Calculated properties

## Ga2 Sc1 Zr3 [P-4m2]
MACE-MPA-0 (machine-learned potential) results
formation energy: -0.39 eV per atom

## NiCu2Pt [P4/mmm]
HSE06 results
remark: doubtful: it includes the strain energy of another functional's geometry
formation energy: -0.05 eV per atom